DFT results

Task: estimate the LDA result for Bi$_{4}$S$_{3}$Te$_{3}$ (C2/m) (remark: doubtful: it includes the strain energy of another functional's geometry).
Answer: formation energy from the elements -0.27 eV per atom